At the GGA-PBEsol level, PtY2O2 (I4/mmm) shows a theoretical band gap of 0.00 eV.
At the HSE06+D3 level, BI3 (P63/m) (at 2 GPa) shows a dilatation ΔV/V of -22.50 %.
According to r²SCAN, BeHg4Se5 (I-4) (-2% biaxial strain in the (001) plane) has a lattice parameter a of 9.207 angstrom, a lattice parameter c of 6.145 angstrom, a calculated density of 7.690 g/cm³, an avg. NN distance rNN of 2.447 angstrom, a minimum first-shell distance around Hg of 2.652 angstrom and a first-shell Hg bond distance (max.) of 2.685 angstrom.
According to GGA-PBEsol, InYSSe (R3m) has an average volume per atom of 26.1 Å³ per atom.
At the HSE level, PdRuV6 (Pm-3) shows an average volume per atom of 13.3 Å³ per atom.
At the GGA-PBEsol level, Sr2AuNi2 (Immm) shows a lowest optical-branch frequency at the BZ center (negative for an imaginary mode) of 82.99 cm-1, an electron-phonon coupling parameter of 0.210 and an electronic mean free path ℓ at 300 K of 11.39 nm.
At the HSE level, K (Im-3m) (-2% (001) biaxial strain) shows a theoretical band gap of 0.00 eV. Experimentally, unstrained K (bcc, Im-3m) has a band gap of 0 eV (a metal, no gap).
According to MACE-MPA-0 (machine-learned potential), Hg3MgS2Te2 (R3m) (+1% (0001) biaxial strain) has a lowest optical-branch frequency at the BZ center (negative for an imaginary mode) of 20.86 cm-1.
At the r²SCAN level, Cs3KAu4 (Pm-3m) shows an average volume per atom of 45.8 Å³ per atom.
According to r²SCAN, Rh2BaO6 (P-31m) (at the lattice parameters of CaRh2O6) (remark: without LO-TO splitting) has an ω_max(Γ) of 724 cm-1.
According to DD-r2SCANH, RbK2TeH (P4/mmm) has a theoretical smallest valence-to-conduction band gap at the same k-point of 4.688 eV.
According to M06-SX, CdBr2 (Fm-3m) has a theoretical band gap of 1.59 eV. When CdBr2 (R-3m) is measured, the band gap is 4.5 eV.
According to HSE, GeS2 (I4_1/amd) has a lowest optical-branch frequency at the BZ center (negative for an imaginary mode) of -234.0 cm-1.
According to PET-OMat-S (machine-learned potential), MgHf2N (Cmcm) has a lowest optical-branch frequency at the BZ center (negative for an imaginary mode) of 60.28 cm-1.
According to PET-OMAD-S (machine-learned potential), In2CdCu2Se3S2 (Cm) has a lowest optical-branch frequency at the BZ center (negative for an imaginary mode) of 35.90 cm-1.
At the HSE level, PdAgO2 (P63/mmc) shows an average volume per atom of 13.5 Å³ per atom.
At the HSE level, B3N2P (I-4m2) shows a theoretical band gap of 2.38 eV.
At the HSE level, Mg2Ir3Zn3 (Amm2) shows a density of states N(E) averaged over approximately EF ± 0.2 eV of 0.315 states/eV per atom.
According to vdW-DF-cx, HfSeH2 (R3m) has an elastic modulus C33 of 255.4 GPa, an elastic modulus C44 of 57.94 GPa, a Poisson's ratio νH in the Hill approximation of 0.230, a longitudinal acoustic velocity (polycrystalline average) of 4.934 km s⁻¹, an aggregate shear-wave velocity VS of 2.921 km s⁻¹ and a Debye temperature from elastic constants of 423.0 K.
According to PBEsol+DMFT, W2MoTa (Fm-3m) (at the lattice parameters of TaNbW2) has a maximum long-time d-shell magnetic moment in the paramagnetic phase of 0.061 μ_B, a largest instantaneous d-shell moment m_inst of 1.737 μ_B and an effective mass enhancement of 1.023.
According to G0W0+BSE, MgSe (P4_2/mnm) (+0.8% (100) biaxial strain) has a n at 589 nm including e–h interaction of 2.193. In the lab, unstrained MgSe (phase not stated) shows a refractive index of 2.42 (at 589 nm).
According to GGA-PBEsol, Sr10MgCd (I4/mmm) (remark: without LO-TO splitting) has an ω_max(Γ) of 164 cm-1.
According to DFT-LDA, TiTaAl2 (Pmmm) has an average volume per atom of 15.6 Å³ per atom.
At the HSE level, GaAlIn2P2Sb2 (Cm) (-1.6% (010) biaxial strain) shows a theoretical smallest valence-to-conduction band gap at the same k-point of 1.264 eV, a strain energy Es of 5.689 meV/atom and an average in-plane normal stress (+ tensile, − compressive) of -2.124 GPa.
At the rVV10 level, AlSiTe3 (C2/m) shows an E_form of -0.22 eV/atom.
At the rev-vdW-DF2 level, RhKTe2 (P-3m1) shows a Debye temperature from elastic constants of 224.2 K.
At the GGA-PBEsol level, Ga5InP4As2 (P3m1) (at the lattice parameters of InAl5P4As2) shows a theoretical smallest valence-to-conduction band gap at the same k-point of 0.319 eV.
According to DFT-LDA, Ir2CuAl (P4mm) has a density of states N(E) averaged over approximately EF ± 0.2 eV of 0.774 states/eV per atom and a Fermi-surface average of vF of 3.452 10⁵ m/s.
At the r2SCAN+D3(BJ) level, Sn3ZrSe8 (P2/m) (at the lattice parameters of VSn3Se8) (remark: without LO-TO splitting) shows an ω_max(Γ) of 268 cm-1.
At the HISS+SOC level, LaCu2InO4 (P-3m1) shows an elastic modulus C13 of 94.14 GPa, an elastic modulus C33 of 276.2 GPa, an elastic modulus C44 of 13.98 GPa, a Poisson's ratio νH in the Hill approximation of 0.395, a longitudinal acoustic velocity (polycrystalline average) of 5.255 km s⁻¹ and an aggregate shear-wave velocity VS of 2.188 km s⁻¹.
According to r²SCAN, AuNbTi (P4/nmm) (at p = 4 GPa) (remark: without LO-TO splitting) has an ω_max(Γ) of 257 cm-1.
According to HSE06+BSE, GeZr3O8 (I-42m) has a lowest direct exciton binding energy of 0.562 eV, a lowest optically allowed excitonic transition energy of 5.498 eV and a n at 589 nm including e–h interaction of 2.236.